Compound & Case & Functional & Remark & Molecular adsorption energy (negative if bound) [eV] \\
\hline
amorphous SiO2 with 4.1 OH per nm² & dicarbonyl(cyclopentadienyl)(ethyl)ruthenium adsorbed on a full inhibitor layer of (dimethylamino)trimethylsilane (bound by SiMe3(NMe2) + H* → SiC3H9* + C2H7N; 2.8 per nm²), 1.45 nm² cell & optB88-vdW//r2SCAN+rVV10 & not checked against measurements; one patch of a glass that a learned potential made; the slab has a lower form & -0.84 \\
clean W(110) & tetrakis(dimethylamido)hafnium adsorbed on a full inhibitor layer of 1-hexyne (bound by BuCCH → C6H9* + ½ H2; 5.4 per nm²), less one molecule per cell,, lateral cell area: 1.48 nm² & r2SCAN+rVV10 & not checked against measurements & -0.59 \\
a-Si3N4 surface bearing 4.3 NH2 groups and 4.3 NH groups per nm² & HfCl4 adsorbed on a full inhibitor layer of dichlorodimethylsilane (bound by SiMe2Cl2 + H* → SiC2H6Cl* + HCl; 2.6 per nm²), less one molecule per cell,, lateral cell area: 1.16 nm² & rev-vdW-DF2//r2SCAN+rVV10 & not checked against measurements; one patch of a glass that a learned potential made; the slab has a lower form & -1.39 \\
bare Ru(0001) & HfCl4 adsorbed on a full inhibitor layer of benzaldehyde (bound by benzaldehyde → C7H5O* + ½ H2; 2.5 per nm²), 1.57 nm² cell & rev-vdW-DF2//r2SCAN+rVV10 & not checked against measurements; the inhibitors move aside, over an unknown barrier & -1.03 \\